Simulation summary

h-boron nitride in P6₃/mmc, B_N–C_N complex, at the measured lattice, charge 0, spin 1/2, about C1 symmetry, nucleus: B with 1 N at 1.38 Å, 1 C at 1.50 Å and 1 B at 1.59 Å, 1.59 Å from the atom with the most spin / hybrid DFT (HSE06) (remark: in a test radical the isotropic part was over 25% off the all-electron value) / boron-11 hyperfine tensor eigenvalue closest to zero: 4.75 MHz / boron-11 HFC principal value (second largest in magnitude): 10.3 MHz / principal ¹¹B hyperfine coupling constant with the largest absolute value: 39.6 MHz / core-polarization contribution to the ¹¹B isotropic hyperfine coupling constant: -11.6 MHz